DFT results

PET-MAD-S 1.6+D3(BJ) (machine-learned potential) gives an isolated sheet of GaS (gallium monosulfide) (180°-twisted bilayer, S-on-Ga stacking) a binding energy per unit area between the two layers of 0.307 J/m2. MACE-MPA-0 (machine-learned potential) predicts that Pt3SnPbTeS in R3m, no. 160 (m/n superlattice, m = 1, n = 1) has a formation energy from the elements of -0.28 eV atom⁻¹. PBE+D3(BJ) gives an isolated sheet of BiSbSe3 (bilayer, 0° twist, Se atop Se) (remark: doubtful) an electron affinity (EA) of 4.97 eV. PW91 predicts that NbRu2Al in P4/mmm (remark: doubtful: the average over energy may be far from the value at the Fermi level itself, and can even change the other way) has an average DOS within approximately ±0.4 eV of the Fermi level of 0.345 states/eV per atom. MACE-MPA-0 (machine-learned potential) gives Hf2PtAl in Pmmm, no. 47 an elastic-constant Debye temperature TD of 246.0 K. HSEsol gives a sheet of BiAsSe2Te (two layers, parallel, Te over Bi) a calculated minimum direct band gap of 0.832 eV. HSE03 gives an isolated sheet of SnSiCS (bilayer, parallel stacking, Sn over S) (remark: doubtful: the run may have ended in a false, metastable or unconverged electronic or spin state) a valence band maximum below the vacuum level of 3.46 eV. MACE-MPA-0+D3(BJ) (machine-learned potential) predicts that ZrSSe in I212121, no. 24 (remark: doubtful: it relaxed to a cell whose proportions differ from the given one's by over 8%) has a volume of 29.2 Å³ per atom.